DFT-PBE run on Hf3Zr2TiC3N3 (P31m) finished: density of electronic states g(E) within roughly 0.4 eV on either side of the Fermi level = 0.330 states/eV per atom
DFT-r2SCAN run on Ca5Si3 (Fmmm), Sn substituting for Si (8-fold site), 1 in 12 (remark: doubtful) finished: density of electronic states g(E) within roughly 0.4 eV on either side of the Fermi level = 0.302 states/eV per atom
DFT-r2SCAN run on L12 Pt3Sc (Pm-3m), Y at the Sc position (Y_Sc), 1-in-8 replacement (remark: doubtful) finished: density of electronic states g(E) within roughly 0.4 eV on either side of the Fermi level = 0.603 states/eV per atom
DFT-PBE run on tetragonal SnRuSrBaO6 (I-4) finished: density of electronic states g(E) within roughly 0.4 eV on either side of the Fermi level = 0.344 states/eV per atom, spin polarisation in the vicinity of the Fermi level = -80.85 %, max. atomic spin moment m_s = 1.391 μ_B
LAK run on Sc4Ir7Si6 (Im-3m), Hf substituting for Sc, 1 in 8 finished: density of electronic states g(E) within roughly 0.4 eV on either side of the Fermi level = 0.387 states/eV per atom
DFT-PBEsol run on rhombohedral Pb2Rh3Se2 (R-3m), As at the Pb position (As_Pb) (6-fold site), 1-in-8 replacement finished: density of electronic states g(E) within roughly 0.4 eV on either side of the Fermi level = 0.511 states/eV per atom
rev-vdW-DF2 run on monoclinic Mo3NbS4Se4 (Pm), neutral S vacancy (V_S) (site 1 of 4), supercell size: 24 atoms finished: density of electronic states g(E) within roughly 0.4 eV on either side of the Fermi level = 0.196 states/eV per atom
DFT-r2SCAN run on hexagonal Ru3LaSi2 (P6/mmm), Ga at the Si position (Ga_Si), x_Ga = 25% finished: density of electronic states g(E) within roughly 0.4 eV on either side of the Fermi level = 0.831 states/eV per atom
DFT-PBEsol run on tetragonal Ag3Li (I4/mmm), Ni at the Ag position (Ni_Ag) (site 1 of 2), x_Ni = 4.17% finished: density of electronic states g(E) within roughly 0.4 eV on either side of the Fermi level = 0.309 states/eV per atom
DFT-r2SCAN run on TiSe2, Hf at the Ti position (Hf_Ti) in a sheet, 1-in-12 replacement finished: density of electronic states g(E) within roughly 0.4 eV on either side of the Fermi level = 0.191 states/eV per atom
DFT-r2SCAN run on orthorhombic ZnHf3N (Cmcm) finished: density of electronic states g(E) within roughly 0.4 eV on either side of the Fermi level = 0.537 states/eV per atom
revTPSS run on ZrSi2-type HfGe2 finished: density of electronic states g(E) within roughly 0.4 eV on either side of the Fermi level = 0.276 states/eV per atom
DFT-r2SCAN run on rhombohedral Zr3C2(0001) slab (R-3c), 5.4 Å thin film finished: density of electronic states g(E) within roughly 0.4 eV on either side of the Fermi level = 0.946 states/eV per atom
DFT-PBEsol run on tetragonal Co2NbTi (P4/mmm) finished: density of electronic states g(E) within roughly 0.4 eV on either side of the Fermi level = 1.170 states/eV per atom, spin polarisation in the vicinity of the Fermi level = 16.54 %, max. atomic spin moment m_s = 1.035 μ_B
DFT-PBEsol run on tetragonal ZrHfC2 (P4/mmm), neutral Zr vacancy (V_Zr), supercell size: 32 atoms finished: density of electronic states g(E) within roughly 0.4 eV on either side of the Fermi level = 0.251 states/eV per atom
DFT-PBEsol run on θ-TaN (P-6m2) finished: density of electronic states g(E) within roughly 0.4 eV on either side of the Fermi level = 0.068 states/eV per atom